## AgInSeS [I2_12_12_1]
r2SCAN+rVV10 results
hole mass (along c): 0.44 m_e
hole mass (along b): 0.95 m_e
hole mass (along a): 0.98 m_e

## SrAgAlGe2 [I-4m2]
r²SCAN results
resistivity times mean free path along worst axis: 23.3 ×10⁻¹⁶ Ω m²